crystal  space group  system  functional  remark  result
Ir1 La3 Pt1  C2/m  -  r2SCAN  -  unit-cell parameter a 15.13 Å; b 4.343 Å; cell length c 9.867 Å; ρ 8.587 g/cm^3; average nearest-neighbor distance ⟨dNN⟩ 2.887 Å; interaxial angle β in the conventional cell 106.4 °
SbH4I  P4/nmm  -  PET-OMAD-S+D3(BJ) (machine-learned potential)  -  Hill-averaged shear modulus GH 9.66 GPa; isotropic Young's modulus in the Voigt–Reuss–Hill (VRH) scheme 25.03 GPa; C11 33.24 GPa; C12 8.64 GPa; C13 16.64 GPa; C33 35.40 GPa
Co1 Ga2 Mg1  -  (010) surface slab, ≈7-Å-thick layer, indices in the ordered crystal's lattice basis  r2SCAN  -  work function 4.54 eV
HfIrRhSn  I-4m2  neutral Ir vacancy, 32-atom cell  OFR2  doubtful: the average over energy may be far from the value at the Fermi level itself, and can even change the other way  D(E) averaged from about 0.4 eV below to about 0.4 eV above EF 0.339 states/eV per atom
O4 Os1 Rb2(101) surface  I-42m  slab thickness = 10.2 Å  r2SCAN  -  surface energy σ 0.13 J/m²
CdHg4Se3STe  C2221  -  Stillinger-Weber (force field)  -  transverse sound velocity vt of the polycrystalline aggregate 1.609 km/s; elastic-constant Debye temperature TD 176.0 K
Mg2Cd4S3Se3  P2/m  Cl substituting for Se (next to 2 Cd and 4 Mg), 1 in 6  PET-OMat-S (machine-learned potential)  -  energy of substitution -0.63 eV
stannite CuZn2InS4  I-42m  (100) surface, 10.8 Å film  HSE06  -  computed Eg^dir 2.489 eV